crystal, system, functional, remark, result
gallium(III) phosphide (GaP), silicon–silicon complex (Si_{Ga}–Si_{Ga}), HSE06 hybrid DFT, -, total magnetisation (charge state +2) 0 μ_B; total magnetisation (charge state +1) 1 μ_B; total magnetisation (charge state 0) 0 μ_B
sapphire (aluminum oxide), carbon–vacancy complex (C_{Al}–Vac_{Al}), HSE06 hybrid DFT, C_Al–v_Al(-4) may not be converged, total magnetisation (charge state -4) 0 μ_B